First-principles data

AlNa3CSe [Ima2], (001) in-plane biaxial strain of -1% by WC => hole effective mass (harmonic mean over directions) 1.632 m₀
AgK5Se3 [P-62m] by DFT (LDA) (remark: doubtful) => hole effective mass (harmonic mean over directions) 4.149 m₀
Y3Au3Sb4 [I-43d], -2.4% biaxial strain in the (001) plane by DFT-PBEsol => hole effective mass (harmonic mean over directions) 0.848 m₀, E_strain 14.14 meV per atom, mean in-plane stress σ∥ (positive = tensile) -4.096 GPa
Al2InSb3 [P3m1] by DFT (LDA) => hole effective mass (harmonic mean over directions) 0.132 m₀
GaIn3Te2Se2 [P3m1] by r2SCAN+D3(BJ) => hole effective mass (harmonic mean over directions) 0.194 m₀
Pt3Cs2S2Se2 [Fmm2], (001) in-plane biaxial strain of +2% by RPBE => hole effective mass (harmonic mean over directions) 0.983 m₀
cubic titanium dioxide [Fm-3m] by r2SCAN+rVV10 => hole effective mass (harmonic mean over directions) 0.560 m₀ [experiment: TiO2 (anatase, I41/amd): hole mass 0.8 m_e (298 K)]
PZT 50/50 [I4mm], +2% biaxial (001) strain at constant perpendicular cell length by DFT-PBEsol => hole effective mass (harmonic mean over directions) 0.548 m₀, E_strain 10.28 meV per atom, mean in-plane stress σ∥ (positive = tensile) 6.198 GPa
SnSiO4 [I4_1md], +2.4% biaxial (001) strain at constant perpendicular cell length by r2SCAN+rVV10 => hole effective mass (harmonic mean over directions) 1.517 m₀
Nb2BiTaLi4O12 [R3] by DFT-PBEsol => hole effective mass (harmonic mean over directions) 2.460 m₀
AlSe, sheet, +1.5% uniaxial strain along a shortest lattice vector by DFT-PBEsol => hole effective mass (harmonic mean over directions) 0.754 m₀, E_strain 1.165 meV per atom, uniaxial stress (tension positive) 0.612 N/m
TiZrHf2O8 [P-42m], (001) in-plane biaxial strain of +1.2% by DFT-r2SCAN (remark: doubtful) => hole effective mass (harmonic mean over directions) 2.469 m₀, E_strain 4.161 meV per atom